crystal, symmetry, method, remark, enthalpy of formation [eV atom⁻¹]
InBiS2, P2/c, DFT-r2SCAN, doubtful: it includes the strain energy of another functional's geometry, -0.53
W2Mn3Co, "R-3m, rhombohedral", WC, doubtful: it includes the strain energy of another functional's geometry, -0.11
Sc6PSb5, "C2/m, monoclinic", DFT-r2SCAN, -, -1.19
LaY2Co4Ga2, "C2/m, monoclinic", DFT-r2SCAN, -, -0.33